First-principles data

Within r2SCAN+rVV10, W(Hf) substitutional point defect at the 180° domain wall with (100) wall plane in FE orthorhombic Pca2_1 HfO2 (tetragonal order parameter of equal sign on both sides, polar layers in registry, charge q = +2, defect at (0, 0, 0) referred to the nonpolar parent cell, 51 Å² of wall per defect) (remark: not checked against measurements; uncorrected for its images' field, which can attract the wall) is found to have a size of its energy difference between the two domains of 0.009 eV. Within HSE06 on r2SCAN+rVV10 geometries, a vacancy of O at the head-to-tail 90° domain wall on (011) in polar orthorhombic (Pca21) Hf0.5Zr0.5O2 (a twin that exchanges b and c, by the operation (a,c,b), cations ordered in planes that alternate along a, charge 0, defect at (0.25, 0.75, 0.75) of the non-polar parent's cell, 3-fold O site, one defect per 75 Å² of wall) (remark: not checked against measurements) is found to have a size of its energy difference between the two domains of 0.002 eV.